Simulation summary

## Ga2Al3P3As2 [Imm2], neutral Ga-on-As antisite, 30-atom cell, from the pure elements
SevenNet-0 (machine-learned potential) results
formation energy: 1.8 eV

## Pt5Ni3GeSi3 [Pm]
revTPSS results
remark: doubtful: it includes the strain energy of another functional's geometry
formation energy: -0.5 eV/atom

## NiAs-type BiPt [P6_3/mmc], neutral Pt vacancy, supercell size: 32 atoms
DFT-LDA results
mean outward shift of the defect site's first shell of neighbours: -0.046 Å
largest shift of a host atom: 0.065 Å

## ordered Mg0.5Zn0.5O (11-20) surface [R-3m], 4.6 Å slab
SevenNet-0 (machine-learned potential) results
surface energy: 1.9 J/m2

## Be4CdSe5 [I-4m2]
GGA-PBEsol results
lattice constant a: 3.721 Å
lattice constant c: 27.24 Å
density: 4.783 g/cm³
mean distance to the nearest neighbour: 2.273 Å
shortest distance between two atoms: 2.227 Å

## NbMoSe2Te2 [P-6m2], Sb substituting for Nb, 1 in 4
rVV10 results
substitution energy: 3.0 eV

## PdPtSi [F-43m], Ag incorporated on the Pd sublattice, sublattice concentration 1/8
r²SCAN results
lattice constant a: 5.711 Å
mean distance from the doped site to its 4 nearest neighbours: 2.530 Å
change in volume per atom: 0.999 %

## Mg3S2Se [P3m1]
DFT-LDA results
lattice constant a: 4.023 Å
lattice constant c: 9.869 Å